DFT (LDA) gives the (112̄0) surface plane of BrPSbTl [R3m] (film thickness 7.9 Å) an electron affinity (EA) of 3.43 eV. DFT (LDA) predicts that a nanosheet of Bi₂SeTe₂ [R3̄m] (3-layer-thick film) has an electron affinity (EA) of 4.86 eV. DFT-PBEsol gives the (100) surface plane of orthorhombic MgN₂Si [Pna2₁] (film thickness 7.9 Å) an electron affinity (EA) of 2.65 eV. DFT-PBEsol predicts that a nanosheet of Hf₂S₆Ti [C2/m] (thickness 1 layer) has an electron affinity (EA) of 5.75 eV.